Computed values

amorphous In-Ga-Zn oxide (In:Ga:Zn = 1:1:2), O atom (bonded to 1 In and 2 Zn; 2.95 Å from the defect) at interstitial H (charge -1; as H on metal; nearest metals Zn at 1.7 Å, In at 1.9 Å, Zn at 3.2 Å, Ga at 3.3 Å and Ga at 3.3 Å)
functional: HSE06 on r2SCAN geometries
remark: such values missed their lab check; a learned potential made the glass; usually not the lowest form at this charge
¹⁷O quadrupolar coupling constant C_Q: 3.86 MHz

the reaction CH3N(CH3)CH2CHN(C)CH3* → CH3N(CH2)CH2CHN(C)CH3* + H* on Al/Co-terminated CoAl(110)
functional: rev-vdW-DF2
C-H bond length in the transition state (breaking bond): 1.48 angstrom
magnitude of the TS imaginary frequency with the slab atoms held fixed: 819 cm-1
net Bader charge of the adsorbate at the transition state: -1.16 e
ΔE_ZPE‡ for the forward reaction: -0.15 eV

Mo(110), with half a layer of O in threefold hollows (2×1), surface Mo atom (bonded to 2 O and 10 Mo, and to Cl of the adsorbate; 1.1 Å below the adsorbate-free surface's top heavy atom) beside reacted MoOCl4 (split into Cl3MoO (on Mo and O) and Cl (on Mo)), coverage 0.89 per nm²
functional: RPBE ΔSCF on r2SCAN+rVV10 geometries
remark: its lab check passed, but had no case like this; other products may be lower
BE(Mo 3d5/2) relative to the Fermi edge with single-line experimental calibration: 228.30 eV
Mo 3d5/2 binding energy shift relative to the substrate peak: 0.40 eV

a-Al2O3 with an OH site density of 7.2 sites/nm², reaction BuPO3H2 → O2P(OH)Bu* + H* (by O-H scission; BuPO3H2 = butylphosphonic acid), in-plane cell area 1.11 nm²
functional: ωB97M-V//r2SCAN+rVV10
remark: r2SCAN+rVV10 missed its lab check on barriers; one patch of a glass that a learned potential made; other bonds change too; the slab has a lower form
activation energy from the adsorbed state: 0.78 eV
transition-state energy referenced to the reactants at infinite separation: -1.76 eV

polar orthorhombic (Pca21) Hf0.5Zr0.5O2 with Al on 3.12% of the cation sites, Ga on 3.12% of the cation sites and compensating vacancies on 1.56% of the O sites, stress-free, one quasi-random Hf15Zr15AlGaO63 cell, uniform polarization reversal with oxygen crossing the cation planes, through Pbcm
functional: DFT (r2SCAN)
remark: not checked against measurements
energy barrier for polarization reversal: 150.4 meV per formula unit
energy difference between the reversed and initial states at fixed dopant positions: 7.6 meV per formula unit
c-axis spontaneous polarization, half the polarization change on switching: 73.2 μC/cm²

the gas-phase reaction AlCl2(OEt) → AlCl(OEt) + Cl
functional: PBE0-D3(BJ)
remark: not checked against measurements
bond dissociation enthalpy at 298 K: 476.0 kJ mol⁻¹
ΔrS(298 K, 1 bar): 135 J/(mol K)

HfB2 (hafnium diboride) (No. 191), 1/3[11-20](0001) slip, slip between atomic layers separated by 1.74 Å
functional: PBEsol on r2SCAN geometries
remark: not checked against measurements
unstable SFE with out-of-plane relaxation only: 3719 mJ/m²

3C-SiC (F-43m) containing 3.0×10²¹ cm⁻³ of substitutional Ga_Si (6.25% of the Si sublattice), periodic neutral impurities, r2SCAN lattice of the undoped host, spin-orbit coupling neglected
functional: HSE06 on r2SCAN geometries
remark: not checked against measurements
hole–dopant coupling strength (RMS matrix element × cell volume, Δk = 1.02 Å⁻¹, 0.17 eV from the VBM): 66 eV Å³

rhombohedral barium titanate, In atom occupying a Ba lattice site, each chemical potential set to the energy per atom of the pure element
functional: rev-vdW-DF2 with HSE06 band edges
remark: not checked against measurements
defect formation energy at mid-gap: 5.13 eV
q minimizing the formation energy E_f(q) at EF = Eg/2 above the VBM: 1 e

Pd on Ta's site in amorphous Ta2N, mean over sites
functional: RPBE on r2SCAN geometries
remark: not checked against measurements; a learned potential made the glass
site-substitution energy against elemental bulk Pd and Ta: 1.12 eV

gaseous NHI2
functional: PBE0-D3(BJ)
dipole moment of the molecule, μ: 0.97 D
ε_HOMO: -7.08 eV
calculated HOMO–LUMO gap: 3.99 eV
ZPE correction to the electronic energy: 40.2 kJ mol⁻¹
S° at T = 298 K: 313 J/(mol K)
strongest IR band position (harmonic): 3503 cm-1

Ge (germanium) (No. 227), [100] tensile test at a constant confining pressure of 8 GPa, other stresses relaxed, stress and strain measured from the hydrostatically compressed state
functional: DFT (r2SCAN)
remark: past the first instability in r2SCAN
shortest Ge–Ge bond length at peak stress among bonds present in the unstrained crystal: 2.5 angstrom
length of the longest original Ge–Ge bond at the stress maximum: 2.50 angstrom

H atom loss from gaseous SiHF3 to form SiF3
functional: CCSD(T)//ωB97X-D3(BJ)
remark: not checked against measurements
bond strength (BDE, 0 K): 4.29 eV

amorphous indium zinc oxide with an atomic In:Zn ratio of 1:1, O atom (neighbours In at 2.03 Å (which has 5 O), In at 2.07 Å (6 O), In at 2.14 Å (6 O); 3.11 Å from the defect) at an O vacancy holding one H (charge +1; as H on metal; the missing O was bonded to 3 In and 1 Zn; nearest metals In at 2.0 Å, In at 2.3 Å, In at 2.5 Å, Zn at 2.6 Å and Zn at 2.6 Å)
functional: DFT (r2SCAN)
remark: such values missed their lab check; a learned potential made the glass
¹⁷O quadrupolar coupling constant C_Q: 5.33 MHz
quadrupolar asymmetry: 0.55

intermediate in the SiH3SiCl3 + HN(CH3)2 channel of the gas-phase SiH3N(CH3)2 + SiHCl3 reaction, singlet, of the bonds that change in the reaction only the original Si-N and the new H-N are present
functional: r2SCAN-D4//ωB97X-D3(BJ)
remark: not checked against measurements
ΔH_298 with respect to the isolated reactants: 92.8 kJ mol⁻¹

the bcc Mo(110) / Si-terminated fluorite NiSi2(111) junction, listed from the bottom up, matched at 15:8 surface cells, strained by up to 1.7%, each crystal's close-packed rows turned from the last one's by 5°
functional: RPBE
remark: the same calculation in r2SCAN missed its lab check; an idealized interface
Wa for NiSi2 over Mo: 2.70 J/m2

a regular O atom near the interface of amorphous SiO2 on amorphous InGaZnO4, 3.0 Å into the amorphous SiO2 from interface 2, total charge +1, reaction: O-H → H on another O, sought towards the channel's middle
functional: HSE06 + transition-state theory with a kT/h prefactor
remark: one path at one site in one model; not checked against measurements
log10(k_reverse [s⁻¹]) at 125 °C, incl. ZPE: 10.6
log10(k_reverse [s⁻¹]) at 400 °C, incl. ZPE: 11.8

methylated amorphous SiO2 (a model of SiOCH), with 2.8 Si-CH3 and 1.4 OH per nm², reaction O-H* + APTES → O-Si(OEt)2(C3H8N)* + EtOH (APTES = (3-aminopropyl)triethoxysilane), 1.45 nm² cell
functional: rev-vdW-DF2//r2SCAN+rVV10
remark: not checked against measurements; one patch of a glass that a learned potential made; the slab may have a lower form
reaction energy to the adsorbed products, relative to the separated reactants: -0.93 eV
reaction energy from the separated reactants to the separated products: -0.44 eV
ΔE_rxn (separated reactants → separated products, surface annealed): -0.81 eV
byproduct desorption energy, E_des: 0.49 eV

amorphous gallium zinc oxide with an atomic Ga:Zn ratio of 1:5, O atom (neighbours Zn at 1.83 Å (which has 3 O), Zn at 1.89 Å (4 O), Zn at 1.94 Å (4 O), Zn at 2.25 Å (5 O); 2.66 Å from the defect) at interstitial H (charge 0; as H on metal; nearest metals Zn at 1.7 Å, Zn at 1.8 Å, Zn at 3.0 Å, Zn at 3.1 Å and Zn at 3.3 Å)
functional: HSE06 on r2SCAN geometries
remark: a learned potential made the glass; this form is never the stable one in HSE06
isotropic component of the ¹⁷O hyperfine tensor: -12.5 MHz
principal ¹⁷O hyperfine coupling constant of smallest magnitude: 15.6 MHz
intermediate-magnitude principal component of the oxygen-17 hyperfine interaction: 15.9 MHz
largest-magnitude principal value of the ¹⁷O hyperfine tensor: -69.1 MHz

gaseous IrF4⁺, triplet, cation of: iridium tetrafluoride
functional: r2SCAN-D4//ωB97X-D3(BJ)
remark: a ground state's spin is unsure
electronic energy difference E(quintet) − E(triplet): 0.28 eV
Eel(S = 0) − Eel(S = 1): 0.68 eV

gas-phase reaction Hf(CH3)2Cp2 + SiH3NHSiH3 → Hf(N(SiH3)2)(CH3)2Cp + CpH, second reactant: a molecular model of an imide bridge; surface modeled: silicon nitride
functional: transition-state theory with Eckart tunneling on ωB97M-V//ωB97X-D3(BJ)
remark: not checked against measurements
high-pressure-limit log₁₀(reaction efficiency per collision) at 100 °C: -24.9
high-pressure-limit log₁₀(reaction efficiency per collision) at 200 °C: -21.2
high-pressure-limit log₁₀(reaction efficiency per collision) at 300 °C: -18.7
high-pressure-limit log₁₀(reaction efficiency per collision) at 400 °C: -16.9

amorphous oxide with a metal composition of In:Ga:Zn = 2:2:1, Ga atom (neighbours O at 1.85, 1.86, 1.86 and 1.90 Å; nearest metal In at 2.82 Å; 2.33 Å from the defect) at interstitial H (charge 0; as H on metal; nearest metals In at 2.3 Å, Ga at 2.3 Å, In at 2.4 Å, Ga at 2.4 Å and Ga at 2.9 Å)
functional: LAK on r2SCAN geometries
remark: a learned potential made the glass; this form is never the stable one in HSE06
local s spin magnetization inside the PAW sphere: -0.004 electrons
p contribution to the atom's net spin in its projector augmented-wave (PAW) sphere: -0.006 electrons
d spin density integrated over the atom's PAW sphere: 0.001 electrons

GaN in the flat-layer P6_3/mmc-type hexagonal structure (planarity imposed), 16.7% of cation sites occupied by La, Ga40La8N48 SQS supercell, one configuration, coherent with wurtzite (0001) at -1% biaxial strain
functional: DFT-LDA
remark: not checked against measurements
a-axis lattice constant: 3.252 angstrom
lattice parameter c: 5.603 angstrom

Zr(NEtMe)4 adsorbed on bare Ru(0001), molecular adsorption, coverage 0.63 nm⁻²
functional: r2SCAN+rVV10
slab deformation energy: 0.58 eV
distortion energy of the adsorbate, E_dist,ads: 1.52 eV
interaction energy of adsorbate and substrate frozen in their adsorbed geometries: -6.25 eV
adsorption energy contribution from nonlocal vdW correlation: -1.75 eV

gas-phase protolysis Al(N(CH3)2)3 + HCOOH → Al(N(CH3)2)2(HCOO) + HN(CH3)2
functional: ωB97X-D3(BJ)
distance between the Al and N atoms of the reacting bond in the first reactant: 1.78 angstrom
Al-N Mayer BO (reacting bond, reactant 1): 1.11
net charge on the Al atom in reactant 1 by Hirshfeld partitioning: 0.58 e
length of the reacting H–O bond in the second reactant: 0.97 angstrom
Mayer bond order of the second reactant's reacting hydrogen–oxygen bond: 0.95

Co_Si at the Σ11 (113)[1-10] symmetric tilt grain boundary in CaF2-type CoSi2, antisite areal density 1/0.94 nm⁻²
functional: RPBE
remark: not checked against measurements; the fracture surfaces are metastable
Rice-Wang Δ(2γ_int) per antisite atom, negative if embrittling, with the antisite atom at its most stable site on either fracture surface: -0.43 eV

graphite cut parallel to the (0001) plane, one impact of a neutral 42 eV Ar atom, incident along the normal, on a line that passes 0.70 Å from C at the top and 0.72 Å from C at the top, slab at 0 K
functional: r2SCAN molecular dynamics
remark: one trajectory, not a mean
maximum penetration depth of Ar below the topmost surface atom (negative if above it): -0.12 angstrom
minimum projectile–C distance along the trajectory: 1.50 angstrom
largest kinetic energy acquired by a recoiling C atom of the target: 7.22 eV

Ni(111)/wz-AlN(0001)/Ni(111) heterostructure under short-circuit conditions, 8 cation layers thick, fcc Ni strained to match the film, abrupt interfaces, single domain
functional: r2SCAN+rVV10
remark: not checked against measurements
out-of-plane E-field in the film (negative if depolarizing): 1.3 MV/cm

amorphous In-Zn oxide (In:Zn = 1:3), Zn atom (bonded to 5 O at 1.94 to 2.47 Å), defect-free, quenched sample 3
functional: HSE06 on r2SCAN geometries
remark: such values missed their lab check; a learned potential made the glass
⁶⁷Zn quadrupolar coupling constant C_Q: -16.1 MHz

[Mo(H2O)6]3+ + Cl- = [MoCl(H2O)5]2+ + H2O (aqueous)
functional: PBE0-D3(BJ)/SMD//B3LYP-D4 with 12 explicit outer waters
remark: the same calculation in ωB97M-V/SMD missed its lab check; the method's mean absolute error on like measurements is 2.2 log units
log10 of the complex formation constant at 25 °C: 2.2

periclase (magnesium oxide), Cu in an interstitial position, q = +1, without phonon-carrier scattering
functional: r2SCAN + T-matrix and Boltzmann transport
remark: this method missed its lab check on dopants that give free carriers; the defect's scattering is probably a little low; may not be converged in the phonon mesh; rough, as an atom is too loosely held to be harmonic
critical defect concentration for a 10% drop in κL at 300 K: 1.3e+19 cm^-3
critical defect concentration for a 50% drop in κL at 300 K: 1.9e+20 cm^-3

pair of neutral P and Sr atoms in vacuum, zero of energy at infinitely separated atoms, lowest electronic state obtained
functional: scalar-relativistic CCSD(T)
remark: not checked against measurements
interaction energy at a separation of 0.2 Å: 10595.3 eV
interaction energy at a separation of 0.25 Å: 6513.2 eV
interaction energy at a separation of 0.3 Å: 4242.7 eV
interaction energy at a separation of 0.35 Å: 2920.1 eV
interaction energy at a separation of 0.4 Å: 2107.2 eV
interaction energy at a separation of 0.45 Å: 1560.4 eV